Simulation summary

| Compound | Symmetry | System | Theory | Remark | Result |
|---|---|---|---|---|---|
| NbMoRuCo | Pmmm, #47 | -1% (100) biaxial strain | PBEsol | - | calculated band gap 0.0 eV |
| NaMnBi | P4/nmm, #129 | +1.5% (110) biaxial strain | LDA | doubtful: the result may have an error that comes from the set-up or the analysis | CBM effective mass 1.25 m_0 |
| SnZnS2 | R3m, #160 | -2.4% (0001) biaxial strain | LDA | - | volume per atom 22 Å3/atom |
| ThTe2I2 | - | sheet | BLYP | - | calculated band gap 1.5 eV |
| MgSnPbBr6 | P312, #149 | under 4 GPa pressure | PBEsol | - | calculated band gap 1.6 eV |
| Se | P3_121, #152 | -1.2% (0001) biaxial strain | PBE+D3(BJ) | - | out-of-plane strain ε_⊥ for the (0001) orientation 0.665 % |
| TaNbP2 | P3m1, #156 | - | PBEsol | doubtful | near-Fermi-level density of states (DOS, window half-width ≈ 0.2 eV) 0.415 states/eV per atom |
| Pb3N2P2 | Pm, #6 | - | AM05 | - | near-Fermi-level density of states (DOS, window half-width ≈ 0.4 eV) 0.300 states/eV per atom |
| Ga5PAs4 | I-4, #82 | +0.75% (001) biaxial strain | WC | - | volume per atom 23 Å3/atom |
| Si2N2O | Cmc21 | - | revPBE+D3 | - | calculated min. direct gap 5.347 eV |
| In2Ga6Te3Se5 | P3m1, #156 | - | HSE06@PBE | - | calculated min. direct gap 1.061 eV |
| anti-NiAs-type NbN | - | - | PBE | - | frequency of the lowest Γ-point optical mode (negative values denote imaginary frequencies) 193.5 cm^-1 |